DFT results

We ran r2SCAN meta-GGA on tetragonal Sr₃SiO₅ (P4/ncc) (temp. 600 K) and found that its phonon thermal conductivity (κph) is 1.2 W/(m K), its κL (isotopically pure) is 1.2 W/(m K), its κph with boundary scattering for 100 nm grains is 1.2 W/(m K), its lattice contribution to the thermal diffusivity is 0.45 mm²/s, its isochoric heat capacity per unit volume is 2.64 MJ/(m³ K) and its anharmonic phonon linewidth as a percentage of phonon frequency (weighted by heat capacity) is 7.5. When monoclinic Ba₂GaGeN (P2₁/m) is calculated with r2SCAN+rVV10, the rms vibrational amplitude of Ba in the a direction at 298 K is 0.101 Å, the b-axis RMS displacement of Ba at 298 K is 0.104 Å, the Ba c-axis RMS displacement at 298 K is 0.102 Å, the rms vibrational amplitude of Ga in the a direction at 298 K is 0.090 Å, the b-axis RMS displacement of Ga at 298 K is 0.093 Å and the Ga c-axis RMS displacement at 298 K is 0.110 Å.